CsInOS (Pmm2) | PBE (remark: doubtful) | harmonic average of the effective mass of holes over crystal directions 1.208 m_e